Calculated properties

compound	case	functional	remark	result
amorphous In-Ga-Zn oxide (In:Ga:Zn = 4:2:3)	Ga atom (bonded to 4 O at 1.82 to 1.85 Å), defect-free, quenched sample 1	LAK on r2SCAN geometries	such values missed their lab check; a learned potential made the glass	⁷¹Ga C_Q -7.5 MHz
amorphous phase of InGaZnO4 (3 K/ps quench)	Ga atom (bonded to 4 O at 1.85 to 1.89 Å) (the higher in coupling of 2 such), quenched sample no. 5, free of defects	HSE06 on r2SCAN geometries	such values missed their lab check; a learned potential made the glass	⁷¹Ga C_Q 22.4 MHz
amorphous indium gallium zinc oxide with an atomic ratio of In:Ga:Zn = 2:1:1	Ga atom (bonded to 4 O at 1.81 to 1.89 Å), quenched sample no. 4, free of defects	r2SCAN with semicore states	such values missed their lab check; a learned potential made the glass	⁷¹Ga C_Q 14.8 MHz
a-Ga-Zn-O (cation ratio Ga:Zn = 5:1)	Ga atom (bonded to 4 O at 1.82 to 1.87 Å), quenched sample no. 2, free of defects	r2SCAN	such values missed their lab check; a learned potential made the glass	⁷¹Ga C_Q 20.5 MHz; quadrupolar asymmetry parameter ηQ 0.87